Computed values

transition-state theory on r²SCAN+rVV10 run on SiO2(101) surface (α-cristobalite) bearing 4.9 OH/nm² as single silanols, reaction O-H* + Hf(MeCp)2Me(OMe) → O-Hf(MeCp)Me(OMe)* + MeCpH (first ligand exchange), surface supercell of 1.63 nm² (remark: this method missed its lab check on barriers) finished: log10 k (s⁻¹) for barrier crossing from the adsorbed state, 100 °C = -3.1, log10 k (s⁻¹) for barrier crossing from the adsorbed state, 200 °C = 0.3, log10 k (s⁻¹) for barrier crossing from the adsorbed state, 300 °C = 2.4, log10 k (s⁻¹) for barrier crossing from the adsorbed state, 400 °C = 3.9
transition-state theory on rev-vdW-DF2//r²SCAN+rVV10 run on bare Si(001)-2×1 surface, reaction SiH4(g) → SiH3* + H* (dissociative adsorption) at facing atoms of two dimer rows (bare Si and bare Si), surface supercell of 2.36 nm² (remark: r2SCAN+rVV10 missed its lab check on barriers; a state with two lone dangling bonds may have a lower, spin-polarized form) finished: log10 k (s⁻¹) for barrier crossing from the adsorbed state, 800 °C = 11.7, log10 k (s⁻¹) for barrier crossing from the adsorbed state, 1000 °C = 11.7